crystal & space group & case & theory & remark & result \\
\hline
indium antimonide-IV & Cmcm, no. 63 & Sn replacing Sb (6-fold site), site fraction 1/12 & mBEEF & doubtful & density of states within about 0.4 eV of the Fermi level 0.370 states/eV per atom \\
1T-vanadium disulfide & - & Fe replacing vanadium, 25% Fe substitution & r²SCAN+rVV10 & doubtful & density of states within about 0.4 eV of the Fermi level 0.345 states/eV per atom; spin polarisation near the Fermi level 69.95 %; net spin moment of the cell 1.041 μB; largest spin moment on one atom 1.224 μB \\